Compound; Symmetry; Case; Method; Remark; Total spin moment per cell [μ_B]; max. atomic spin moment ms [μ_B]
trigonal WMn₂Ba₃O₉; P3̄m1, trigonal; neutral Li at an interstitial site (Liᵢ), periodic cell with 30 atoms; SCAN0; -; 17; 4.227
rhombohedral AcNaTe₂; R3̄m, rhombohedral; neutral native Ac interstitial (Acᵢ), periodic cell with 28 atoms; r2SCAN; doubtful; 0.464; 0.032
VNICl₃; -; S substituting for Cl (S_Cl) (site 3 of 3) in a sheet, doped with 8.33% sulfur; PBEsol; -; 1; 0.279
RbAuI4O12; C2; neutral I vacancy (site 2 of 2), 36-atom cell; WC; -; 1; 0.279